Simulation summary

Within PBEsol on HSE06 geometries, a regular As-As bond with added 2 H (charge +2; 1.1 Å into the In0.5Ga0.5As from the interface; nearest its centre are H at 1.2 Å, As at 1.9 Å and H at 1.9 Å) in a stack of Al2O3 on the As-terminated (001) face of In0.5Ga0.5As (remark: atoms' shifts narrowly missed their lab check; one small model of the interface; the alloy is an ordered stand-in; atoms move off their sites) is found to have an initial-state Al 2p binding-energy shift caused by the defect (one atom 5.3 Å from the defect's centre) of 0.51 eV and an initial-state O 1s binding-energy shift caused by the defect (one atom 5.6 Å from the defect's centre) of 0.43 eV.
Within PBEsol on HSE06 geometries, an O vacancy (charge 0; 3.0 Å into the amorphous Al2O3 from the interface at the Ga face (0001) of Al0.25Ga0.75N; nearest its centre are Al at 1.9 Å, Al at 2.0 Å and Al at 2.0 Å) in a stack of Al2O3/Al0.25Ga0.75N(0001) (remark: atoms' shifts narrowly missed their lab check; one small model of the interface; the glass has partly ordered) is found to have an initial-state Al 2p binding-energy shift caused by the defect (one atom 3.2 Å from the defect's centre) of 0.02 eV and an initial-state Al 2p binding-energy shift caused by the defect (one atom 3.3 Å from the defect's centre) of -0.03 eV.
Interstitial O (charge 0; 1.4 Å into the amorphous Al2O3 from the interface; nearest its centre are O at 0.0 Å, Al at 1.7 Å and Al at 1.8 Å) in a stack of Al2O3 on InGaZn4O7 (both amorphous) was studied in PBEsol on HSE06 geometries (remark: atoms' shifts narrowly missed their lab check; one small model of the interface; includes a wider rearrangement of the stack; atoms move off their sites), where its initial-state Al 2p binding-energy shift caused by the defect (one atom 1.7 Å from the defect's centre) equals 0.09 eV, its initial-state Al 2p binding-energy shift caused by the defect (one atom 1.8 Å from the defect's centre) equals 0.41 eV, its initial-state In 3d binding-energy shift caused by the defect (one atom 2.3 Å from the defect's centre) equals -0.02 eV, its initial-state Al 2p binding-energy shift caused by the defect (one atom 2.6 Å from the defect's centre) equals -0.02 eV, its initial-state O 1s binding-energy shift caused by the defect (one atom 2.6 Å from the defect's centre) equals 0.21 eV and its initial-state O 1s binding-energy shift caused by the defect (mean over 2 atoms 2.7 Å from the defect's centre, the 3rd highest in value of 3 sorts there) equals -0.04 eV.
Within PBEsol on HSE06 geometries, an O vacancy (charge +2; 5.1 Å into the amorphous Al2O3 from the interface; nearest its centre are O at 1.5 Å, Al at 1.9 Å and Al at 2.1 Å) in a stack of HfO2 on Al2O3 (both amorphous) (remark: atoms' shifts narrowly missed their lab check; one small model of the interface; includes a wider rearrangement of the stack) is found to have an initial-state Al 2p binding-energy shift caused by the defect (one atom 2.6 Å from the defect's centre) of 1.48 eV, an initial-state O 1s binding-energy shift caused by the defect (one atom 2.7 Å from the defect's centre, the lower in value of 2 sorts there) of 1.00 eV, an initial-state O 1s binding-energy shift caused by the defect (one atom 2.7 Å from the defect's centre, the higher in value of 2 sorts there) of 1.36 eV, an initial-state O 1s binding-energy shift caused by the defect (one atom 2.9 Å from the defect's centre) of 1.33 eV, an initial-state Al 2p binding-energy shift caused by the defect (one atom 2.9 Å from the defect's centre) of 1.50 eV and an initial-state O 1s binding-energy shift caused by the defect (one atom 3.1 Å from the defect's centre) of 1.12 eV.
Within PBEsol on r2SCAN geometries, Si on Al's site (2.9 Å into the amorphous Al2O3 from the electrode's outer plane; nearest its centre are Si at 0.0 Å, O at 1.6 Å and O at 1.6 Å) in a stack of amorphous Al2O3 film with TaN(001) top and bottom electrodes and 4.8 × 10¹⁴ cm⁻² of extra oxygen (remark: atoms' shifts narrowly missed their lab check; one small model of the interface; the stack has a lower, rebuilt form) is found to have an initial-state Al 2p binding-energy shift caused by the defect (mean over 2 atoms 3.1 Å from the defect's centre, the higher in value of 2 sorts there) of 0.27 eV, an initial-state Al 2p binding-energy shift caused by the defect (one atom 3.2 Å from the defect's centre) of 0.15 eV, an initial-state O 1s binding-energy shift caused by the defect (one atom 3.2 Å from the defect's centre, the lower in value of 2 sorts there) of 0.02 eV, an initial-state O 1s binding-energy shift caused by the defect (one atom 3.2 Å from the defect's centre, the higher in value of 2 sorts there) of 0.17 eV, an initial-state O 1s binding-energy shift caused by the defect (one atom 3.3 Å from the defect's centre) of 0.01 eV and an initial-state O 1s binding-energy shift caused by the defect (one atom 3.4 Å from the defect's centre) of 0.04 eV.
Al on Ga's site (charge 0; 2.1 Å into the amorphous InGa3Zn2O8 from the interface; nearest its centre are Al at 0.0 Å, O at 1.8 Å and O at 1.8 Å) in a stack of amorphous Al2O3 on amorphous InGa3Zn2O8 was studied in PBEsol on HSE06 geometries (remark: atoms' shifts narrowly missed their lab check; one small model of the interface), where its initial-state Al 2p binding-energy shift caused by the defect (one atom 3.3 Å from the defect's centre) equals 0.06 eV, its initial-state Ga 2p binding-energy shift caused by the defect (one atom 3.3 Å from the defect's centre) equals -0.01 eV, its initial-state O 1s binding-energy shift caused by the defect (one atom 3.3 Å from the defect's centre) equals 0.02 eV, its initial-state Zn 2p binding-energy shift caused by the defect (one atom 3.3 Å from the defect's centre) equals 0.01 eV, its initial-state Ga 2p binding-energy shift caused by the defect (mean over 2 atoms 3.4 Å from the defect's centre) equals 0.03 eV and its initial-state Zn 2p binding-energy shift caused by the defect (one atom 3.5 Å from the defect's centre) equals -0.01 eV.
Within PBEsol on HSE06 geometries, interstitial H (charge -1; 2.9 Å into the amorphous Al2O3 from the interface at the Si face (0001) of 4H-SiC; nearest its centre are H at 0.0 Å, Al at 1.5 Å and Al at 1.9 Å) in a stack of Al2O3 layer on the 4H-SiC(0001) surface (remark: atoms' shifts narrowly missed their lab check; one small model of the interface; includes a wider rearrangement of the stack) is found to have an initial-state Al 2p binding-energy shift caused by the defect (one atom 1.5 Å from the defect's centre) of -1.38 eV, an initial-state Al 2p binding-energy shift caused by the defect (one atom 1.9 Å from the defect's centre) of -0.36 eV, an initial-state O 1s binding-energy shift caused by the defect (one atom 2.0 Å from the defect's centre) of -1.74 eV, an initial-state O 1s binding-energy shift caused by the defect (one atom 2.5 Å from the defect's centre, the lower in value of 2 sorts there) of -1.43 eV, an initial-state O 1s binding-energy shift caused by the defect (one atom 2.5 Å from the defect's centre, the higher in value of 2 sorts there) of -0.20 eV and an initial-state O 1s binding-energy shift caused by the defect (mean over 2 atoms 2.6 Å from the defect's centre) of -0.32 eV.